Within r2SCAN meta-GGA, orthorhombic TlEr₂Cu₃S₅ [Cmcm] is found to have a c-axis hole effective mass of 1.3 m0, a mh* along a of 1.9 m0 and an effective hole mass parallel to b of 2.2 m0. Within r2SCAN meta-GGA, Ca2Ir2Cu [Immm] is found to have a real part of the relative permittivity at 633 nm of -0.75 and an ε″(633 nm) of 9.5. tetragonal VPt₉Al₂ [P4/mmm] was studied in r2SCAN meta-GGA, where its density of states at the Fermi level with spin-orbit coupling equals 0.59 per eV per atom and its atomization energy per atom with SOC equals 5.50 eV per atom. Within r2SCAN meta-GGA, monoclinic SrPt₂Al₃ [C2/m] is found to have a CIELAB lightness L* of 85, a CIELAB a* of -3, a colour coordinate b* of 19 and a chroma C* of 19.